{"compound": "gaseous ReO2(NMe2)", "system": "name: (dimethylamido)dioxorhenium", "method": "ωB97X-D3(BJ)", "Re–O distance (center to ligand) [Å]": 1.689, "R_Re–N [Å]": 1.876, "angle N-Re-O [degrees]": 120, "∠O–Re–O [degrees]": 120}